HSEsol run on rhombohedral KBiO3 (potassium bismuthate) (R-3, No. 148) finished: total magnetic moment per atom = 0.00 μB/atom
DFT (r2SCAN) run on monoclinic Ti6InGa2 (C2/m, No. 12) finished: total magnetic moment per atom = 0.26 μB/atom
DFT (r2SCAN) run on tetragonal LiSr2BiSe (P4/nmm, No. 129) finished: total magnetic moment per atom = 0.00 μB/atom
DFT (r2SCAN) run on YScAl2O6 (Pmn21) finished: total magnetic moment per atom = 0.00 μB/atom
rev-vdW-DF2 run on trigonal GaS (gallium monosulfide) (P-3c1, No. 165) finished: total magnetic moment per atom = 0.00 μB/atom
DFT (r2SCAN) run on Ba4Bi2RhIrO10 (P-1) finished: total magnetic moment per atom = 0.00 μB/atom
r2SCAN+rVV10 run on trigonal SrLa2O4 (P3m1, No. 156) finished: total magnetic moment per atom = 0.00 μB/atom
r2SCAN+rVV10 run on Mn3VS4 (R-3m) finished: total magnetic moment per atom = 0.00 μB/atom
DFT (r2SCAN) run on triclinic Li3InV2O8 (P1, No. 1) finished: total magnetic moment per atom = 0.00 μB/atom
DFT (PBEsol) run on tetragonal BaIrSi (P4/nmm, No. 129) (remark: the magnetic order is undecided) finished: total magnetic moment per atom = 0.07 μB/atom
DFT (PBEsol) run on rhombohedral AgTaO3 (silver tantalate) (R-3c, No. 167) finished: total magnetic moment per atom = 0.00 μB/atom
DFT (r2SCAN) run on K2CaTaAs3 (Pnma) finished: total magnetic moment per atom = 0.00 μB/atom
DFT (r2SCAN) run on orthorhombic Sm4RhSn4 (Pnma, No. 62) (remark: 4f moments left out) finished: total magnetic moment per atom = 0.00 μB/atom
DFT (r2SCAN) run on TlMg4Te30O65 (P1) finished: total magnetic moment per atom = 0.00 μB/atom
r2SCAN+D4 run on trigonal ordered AlGe0.5Si0.5Te (P-3m1, No. 164) finished: total magnetic moment per atom = 0.00 μB/atom
DFT (r2SCAN) run on MnFeCo2 (P4/mmm) finished: total magnetic moment per atom = 2.31 μB/atom
r2SCAN+rVV10 run on monoclinic Ge3W2MoO12 (C2/m, No. 12) finished: total magnetic moment per atom = 0.00 μB/atom
r2SCAN+rVV10 run on orthorhombic GeOF2 (Pnnm, No. 58) finished: total magnetic moment per atom = 0.00 μB/atom
DFT (r2SCAN) run on RbHf3TiN5 (P3m1) finished: total magnetic moment per atom = 0.00 μB/atom
DFT (r2SCAN) run on cubic Ni20Ga3B6 (Fm-3m, No. 225) finished: total magnetic moment per atom = 0.00 μB/atom
r2SCAN+rVV10 run on rhombohedral MoSiN3H (R3m, No. 160) finished: total magnetic moment per atom = 0.00 μB/atom
DFT (r2SCAN) run on Ta3Ru4Cu2 (I4/mmm) finished: total magnetic moment per atom = 0.00 μB/atom
r2SCAN+rVV10 run on tetragonal ordered Pt3In0.5Al0.5 (P4/mmm, No. 123) finished: total magnetic moment per atom = 0.00 μB/atom
DFT (r2SCAN) run on trigonal Ti5Ge2Ta2N10 (P-3m1, No. 164) finished: total magnetic moment per atom = 0.00 μB/atom
DFT (r2SCAN) run on monoclinic AuTaNb2O8 (C2/c, No. 15) finished: total magnetic moment per atom = 0.00 μB/atom
DFT (r2SCAN) run on orthorhombic Ag2Ir2O7 (Imma, No. 74) finished: total magnetic moment per atom = 0.00 μB/atom
DFT (PBEsol) run on hexagonal Nb2W3Re3N12 (P-62m, No. 189) finished: total magnetic moment per atom = 0.00 μB/atom
r2SCAN+D4 run on rhombohedral GaSi4Te (R3m, No. 160) finished: total magnetic moment per atom = 0.00 μB/atom
hybrid DFT (HSE06) run on triclinic TlBi8In2RhTa4O28 (P1, No. 1) finished: total magnetic moment per atom = 0.00 μB/atom
DFT (r2SCAN) run on GaAlTiO5 (Pnma) finished: total magnetic moment per atom = 0.00 μB/atom
r2SCAN+rVV10 run on LiAgIn2S4 (I-42m) finished: total magnetic moment per atom = 0.00 μB/atom
hybrid DFT (HSE06) run on hexagonal BAs (boron monoarsenide) (P-6m2, No. 187) finished: total magnetic moment per atom = 0.00 μB/atom